DFT results

According to rSCAN, Pt2Pd2WMo (space group Pmm2) (remark: doubtful: it includes the strain energy of another functional's geometry) has a mixing enthalpy with respect to Pmmn MoWPt4 and Pmmn MoWPd4 of -24.27 meV/atom.